Calculated properties

crystal; space group; system; method; remark; result
α-cristobalite SiO₂(101) surface with 4.9 NH₂/nm²; -; "band of the Si-N stretch of NH2 bonded to Si (mixed with the motion of the slab's own bonds; one mode per cell) at the reacting site before the step N-H* + SiMe3(NMe2) → N-SiMe3* + HNMe2, computational cell 1.6 nm² in area"; PBEsol; "such values missed their lab check in r2SCAN+rVV10; one of several forms of this termination"; ν̃_harm 863 cm⁻¹
HfO2; Pca21; N on O's site next to interstitial H, charge 0, at a 3-fold site of O, C1 symmetry, local vibrational mode: the highest of 3, mainly a stretch of N-H; HSE06 at r²SCAN's lattice; -; ν_harm 3464 cm⁻¹